1. Mg2CuO3 in Immm, under uniaxial strain of -0.8% in the [010] direction: MACE-MPA-0 (machine-learned potential) atomic volume 9.6 Å3/atom
2. Sc2GaN3 in I4/mmm: PET-OMat-S (machine-learned potential) atomic volume 11.1 Å3/atom